r2SCAN shifted to the HSE06 gap gives MnSn3S6 (P21/m) a n(589 nm) at 19° from c of 3.00, a n(589 nm) at 32° from the b axis of 3.17 and a 589 nm refractive index along an indicatrix axis inclined at 27° to a of 3.56.
HSE06 predicts that CsTiO(AsO4) (Pna21) has a computed bandgap energy of 4.7 eV.
HSE06 predicts that F17Mn12O7 (P1, no. 1) has a computed bandgap energy of 1.5 eV.
HSE06 predicts that stillwellite (BCeO5Si) (P31, no. 144) has a computed bandgap energy of 4.7 eV.
r2SCAN gives BRh2Y (P6222, no. 180) an unsigned quadrupole coupling constant (QCC) of B of 1.02 MHz and a highest pure quadrupole resonance frequency of boron of 0.579 MHz.
r2SCAN predicts that Ge2Lu (Cmcm, no. 63) has a Lu 5d orbital occupancy per atom of 2.3, an occupied Lu 5d band center relative to the Fermi level of -2.79 eV, a Lu 4f orbital occupancy per atom of 14, an occupied Lu 4f band center relative to the Fermi level of -4.63 eV, a Ge 4s orbital occupancy per atom of 1.4 and an occupied Ge 4s band center relative to the Fermi level of -8.26 eV.
HSE06 gives FK2RbTe (P4/mmm, no. 123) a computed bandgap energy of 3.2 eV.
r2SCAN predicts that Cs2F12Ga3K (R-3m, no. 166) has an energy separation ΔE to the next valence band of 0.00 eV.
HSE06 gives ordered SrTe0.2Se0.8 (I4/m, no. 87) a computed bandgap energy of 2.9 eV.
HSE06 gives HgO4W (C2/c, no. 15) a computed direct gap Eg^dir of 4.08 eV, a computed band gap with SOC of 3.70 eV and a computed Eg^dir (with SOC) of 4.02 eV.
r2SCAN+U gives Cl6K2NaU (P21/c, no. 14) an E(VB) − E(VB−1) in the spin channel of the valence-band maximum of 0.00 eV.
r2SCAN gives GeSr2 (Fm-3m, no. 225) an incompressibility of 30 GPa.